{"compound": "hexagonal Y2O2S", "space_group": "P-3m1, trigonal", "method": "r²SCAN", "strongest infrared line [cm-1]": 374, "strongest infrared line's intensity [km/mol]": 1997, "total infrared intensity [km/mol]": 3918, "highest polar longitudinal frequency [cm-1]": 570}
{"compound": "TiTa3O6", "space_group": "R-3, rhombohedral", "method": "r²SCAN+U", "rms displacement at 298 K (Ti, c) [Å]": 0.058, "rms displacement at 298 K (Ti, perpendicular to c) [Å]": 0.061, "rms displacement at 298 K (Ta, c) [Å]": 0.049, "rms displacement at 298 K (Ta, perpendicular to c) [Å]": 0.051, "rms displacement at 298 K (O, c) [Å]": 0.073, "rms displacement at 298 K (O, perpendicular to c) [Å]": 0.071}
{"compound": "Ca4Al6O12(SO4)", "space_group": "I-4, tetragonal", "method": "r²SCAN", "remark": "without LO-TO splitting", "top optical phonon [cm⁻¹]": 1123}
{"compound": "Ti(AsO4)F", "space_group": "C2/c", "method": "r²SCAN", "vibrational free energy (50 K) [meV/atom]": 74, "vibrational free energy (100 K) [meV/atom]": 73, "vibrational free energy (200 K) [meV/atom]": 64, "vibrational free energy (298 K) [meV/atom]": 49, "vibrational free energy (600 K) [meV/atom]": -33, "vibrational free energy (1000 K) [meV/atom]": -196}
{"compound": "MnPd2", "space_group": "Pnma, orthorhombic", "system": "300 K", "method": "r²SCAN", "frequency below which heat is carried (50%) [cm-1]": 71, "frequency below which heat is carried (90%) [cm-1]": 146}
{"compound": "Cs3Cr2Br9", "space_group": "P63/mmc", "method": "r²SCAN+U+rVV10", "vibrational free energy (50 K) [meV/atom]": 19, "vibrational free energy (100 K) [meV/atom]": 11, "vibrational free energy (200 K) [meV/atom]": -19, "vibrational free energy (298 K) [meV/atom]": -61, "vibrational free energy (600 K) [meV/atom]": -233, "vibrational free energy (1000 K) [meV/atom]": -521}
{"compound": "In3AlN4", "space_group": "Cm, monoclinic", "method": "r²SCAN", "mean phonon frequency (In) [cm-1]": 164, "mean phonon frequency (Al) [cm-1]": 376, "mean phonon frequency (N) [cm-1]": 533}
{"compound": "NbO2", "space_group": "P-1, triclinic", "method": "r²SCAN", "remark": "without LO-TO splitting", "top optical phonon [cm⁻¹]": 709}